(1 1 0) rock-salt ScN surface in Fm-3m, 9.6-Å-thick slab | BLYP | E_surf: 2.29 J/m²
(0 1 0) YSc2InN4 surface in C2/m, 6.6-Å-thick slab | GGA-PBEsol | E_surf: 2.17 J/m²